Calculated properties

Within ωB97M-V//r2SCAN+rVV10, Ta(NtBu)(NEt2)3 adsorbed on bare Si(100), with buckled dimers (p(2×2)) (coverage 0.42 per nm², reacted: split into TaC12H29N3 (on Si) and C4H10N (on Si), 1 Ta-N bond opened) (remark: the same calculation in r2SCAN+rVV10 missed its lab check; other products may be lower) is found to have a reactive adsorption energy from the gas (negative if exothermic) of -4.11 eV.